Simulation summary

Crystal & Case & Method & Remark & Bader charge q$_{mol}$ of the molecule [e] & on-molecule spin as a fraction of the free-molecule spin (S/S$_{free}$) & Molecular bond length d [Å] & max. glass-atom displacement [Å] & Strain energy stored in the glass [eV] \\
\hline
densified amorphous SiO2 & one NO molecule, at one cell's bottleneck, in a ring of 8 Si and 8 O atoms, centred 2.05 Å from the nearest atom of the undisturbed glass, closest contact O to O 2.46 Å, at the transition state & r2SCAN+rVV10 & the glass is a bond-switching model; the search can miss sites where the gas takes an electron or reacts & -0.06 & 0.94 & 1.163 & 0.52 & 0.69 \\